Crystal	Space group	Case	Theory	Result
cubic ZnAuGe	F-43m, no. 216	Ag$_{Au}$, 1/8 substitution	r2SCAN+rVV10	electronic density of states near the Fermi level (within about 0.4 eV) 0.268 states/eV per atom
rhombohedral Co$_{4}$SrO$_{8}$	R-3m, no. 166	v$_{O}^{0}$ (site 1 of 2), 26-site supercell	r2SCAN	electronic density of states near the Fermi level (within about 0.4 eV) 0.545 states/eV per atom; spin polarization near E$_{F}$ -51.20 %; net μ$_{spin}$ per cell 3.974 Bohr magnetons; maximum spin magnetic moment on a single atom 0.495 Bohr magnetons
monoclinic AgSb	P2$_{1}$/m, no. 11	-	r2SCAN	electronic density of states near the Fermi level (within about 0.4 eV) 0.422 states/eV per atom
Sr	Im-3m	neutral H interstitial, 32-atom cell	r2SCAN	electronic density of states near the Fermi level (within about 0.4 eV) 1.394 states/eV per atom
Ti4MoAl3	P4/mmm	Hg substituting for Al (site 2 of 3), 1 in 12	r2SCAN	electronic density of states near the Fermi level (within about 0.4 eV) 0.782 states/eV per atom
monoclinic GaIn$_{6}$Te$_{4}$Se$_{3}$	Cm, no. 8	v$_{In}^{0}$ (site 3 of 6), 42-site supercell	PBEsol	electronic density of states near the Fermi level (within about 0.4 eV) 0.364 states/eV per atom
RuCo2Ni	Pmm2	Al substituting for Co (next to 6 Co, 2 Ni and 4 Ru), 1 in 16	r2SCAN	electronic density of states near the Fermi level (within about 0.4 eV) 0.910 states/eV per atom; spin polarization near E$_{F}$ -22.54 %; net μ$_{spin}$ per cell 39.04 Bohr magnetons; maximum spin magnetic moment on a single atom 2.013 Bohr magnetons
tetragonal AuPd$_{14}$Zr	P4/mmm, no. 123	-	r2SCAN+SOC	electronic density of states near the Fermi level (within about 0.4 eV) 1.136 states/eV per atom